{"compound": "CuAl2", "space_group": "I4/mcm", "system": "free-standing 1.12 nm thick (101) film, 18 atomic layers, both faces Al-terminated and cut 0.34 Å above the next Cu layer, with 4.3 H atoms/nm² adsorbed in an ordered layer on the top face", "method": "PBEsol on rescaled r²SCAN geometries", "remark": "this method missed its lab check on elements' work functions", "work function Φ averaged over both faces [eV]": 4.49}
{"compound": "Si dangling bond (backed by three O) with added NH2 near the interface of SiO2 on Si0.75Ge0.25(001) strained to Si", "system": "3.6 Å from interface 2 on the amorphous SiO2 side", "method": "HSE06 hybrid DFT", "remark": "one site in one model", "integrated spin density in charge state 0 [μ_B]": 0.00}
{"compound": "(0001) facet of LaF3", "system": "ligand transfer F* + BCl3 → Cl* + BFCl2, which hands Cl to a top La atom (originally bonded to 9 F; already with 2 Cl in place of as many F), in-plane supercell area: 1.33 nm2", "method": "HSE06-D3(BJ)//r²SCAN+rVV10", "remark": "not checked against measurements", "ΔE_min of the bound states found relative to the separated reactants [eV]": -2.06}
{"compound": "decomposition of surface-bound HCOOH to surface-bound HCOO and H on Ru(0001) with 2.9 coadsorbed CH2CHCH2 per nm²", "system": "periodic surface cell of 1.02 square nanometres", "method": "optB88-vdW//rev-vdW-DF2", "remark": "the same calculation in rev-vdW-DF2 missed its lab check on clean surfaces' barriers", "transition-state energy relative to the adsorbed reactant [eV]": 0.11, "reverse activation barrier from the separately adsorbed products [eV]": 1.34, "difference in gas-referenced transition-state energy between the covered and clean surfaces (covered − clean) [eV]": -0.25}
{"compound": "the aqueous oxidation of the Si-H bond of Si(SiH3)(OH)2-H (a cluster model of silicon) by H2O2 with NH3", "system": "3 further explicit waters, etchant at 1 mol/L, its parts already together, multistep oxidation", "method": "ωB97M-V/C-PCM//B3LYP-D4", "remark": "this method missed its lab check", "Gibbs free energy barrier at 25 °C (largest rise from the reactants or any preceding minimum) [kJ mol⁻¹]": 79.7, "log₁₀(k_TST/s⁻¹) per bond (25 °C, [preassociated etchant] = 1 M)": -1.2}
{"compound": "transition state for acid hydrolysis of the Ti-O bond of Ti(OH)3-OTi(OH)3 (a TiO2 cluster model) by H3O⁺ in water", "system": "no further explicit waters, etchant at 1 mol/L, hydrolysis; at this point: Ti-O breaks and H transfer", "method": "ωB97M-V/SMD//B3LYP-D4", "Wiberg bond index of the Ti–O bond to the leaving group": 0.05, "IAO-derived charge of the titanium center [e]": 1.55, "charge of the departing O atom in the intrinsic atomic orbital basis [e]": -0.72}
{"compound": "(001) facet of SnF4", "system": "reaction Sn(NH3)2* + 4 F* → Sn vacancy + SnF4(NH3)2(g) at a top Sn atom (originally bonded to 6 F), in-plane supercell area: 1.65 nm2", "method": "RPBE//r²SCAN+rVV10", "remark": "not checked against measurements", "etch product desorption energy [eV]": 1.82}
{"compound": "AlN (space group P63mc) doped with 3.0×10²¹ cm⁻³ O (6.25% of the N sublattice)", "system": "neutral dopants in a periodic supercell, undoped r2SCAN lattice parameters, without SOC", "method": "r2SCAN meta-GGA", "remark": "not checked against measurements", "electron Fermi energy (E_F − E_c) from the unperturbed host band structure at the same carrier concentration [eV]": 1.004, "rigid-band density of states at the Fermi level of the undoped host at the same electron concentration [per eV per cm³]": 1.4e+22}